Computed values

We ran GGA-PBEsol on the (100) Ru<sub>3</sub>Co<sub>3</sub>Ni<sub>2</sub>Al<sub>4</sub> surface [#10] (6.1 Å film) and found that its magnetic moment is 0.37 μB/atom.
We ran r2SCAN+rVV10 on quadruple perovskite YMn3Al4O12 (remark: not the ground state) and found that its magnetic moment is 0.60 μB/atom.